Simulation summary

formula	theory	crystal density [g/cm3]	energy relative to competing phases [meV/atom]	E_coh [eV atom⁻¹]	measured
γ-dicalcium silicate	r2SCAN+rVV10	3.01	-21	6.32	density 2.97 g/cm³ (γ (olivine structure), 293 K)